Computed values

As2P7Sn12 in P3m1, No. 156
functional: r2SCAN
formation energy: 0.01 eV/atom

Ag2Nb4O11 in Cmm2, No. 35
functional: r2SCAN
formation energy: -2.40 eV/atom

bismuth sodium titanate in Pc, No. 7
functional: HSE06
calculated VBM–CBM gap: 3.94 eV
experimental value: Na0.5Bi0.5TiO3 (alloy, R3c): optical gap 3.03 eV (ceramic, direct-gap Tauc plot, UV-visible Tauc plot)

FeLaN2 in P3_121, No. 152
functional: r²SCAN, averaged at 300 K
direction-averaged hole mass: 4.42 m₀

AlCl6Ga in P312, No. 149
functional: r²SCAN+rVV10
formation energy: -1.60 eV/atom

CrSCl in I41md
functional: r²SCAN+rVV10
CBM effective mass: 1.02 m₀

PdTe5Se3 in P3m1
functional: r²SCAN+rVV10
atomic volume: 27.1 Å³ per atom

Br2F2HgPb2 in I4/mmm, No. 139
functional: HSE06+D3
atomic volume: 24.2 Å³ per atom

ZrNiBi in F-43m
functional: linear response in r²SCAN
λ_ep (r2SCAN): 0.63

GeHgTe5 in I-4, No. 82
functional: r²SCAN with spin-orbit coupling
r2SCAN VBM valley splitting: 0.000 meV

Ba2Au2GeSi in P-6m2
functional: r2SCAN
magnetic moment per atom: 0.00 μB/atom

copper(I) vanadate in I-42m, No. 121
functional: r²SCAN+rVV10
lowest optical phonon frequency at Γ: -57 cm⁻¹
wavenumber of the highest vibrational mode at the Brillouin zone center with TO–LO splitting: 759 cm⁻¹